First-principles data

DFT (PBEsol) gives PdIn2 (R-3m) (remark: without LO-TO splitting) an ω_max(Γ) of 162 cm⁻¹.

DFT (r2SCAN) gives Mg2HfZr7Zn2 (I4mm) (+2% uniaxial strain along [001]) (remark: without LO-TO splitting) an ω_max(Γ) of 228 cm⁻¹.